formula & system & functional & remark & log10(rate on Ru(0001) / rate on hydroxylated SiC) at 150 °C & log10(rate on Ru(0001) / rate on hydroxylated SiC) at 250 °C & log10(rate on Ru(0001) / rate on hydroxylated SiC) at 350 °C \\
\hline
bare Ru(0001) versus 4H-SiC(0001), with one OH on each top Si atom & initial uptake of tricarbonyl(trimethylenemethane)ruthenium with no inhibitor, precursor at 10 Pa & transition-state theory on r²SCAN+rVV10 (no better than guessing on published processes) & this method missed its lab check on sticking probabilities; first steps on ideal surfaces, not a film's selectivity; this approach missed its lab check on selectivity; uptake on Ru(0001) may be too high; uptake on hydroxylated SiC may be too high & 21.2 & 17.8 & 15.6 \\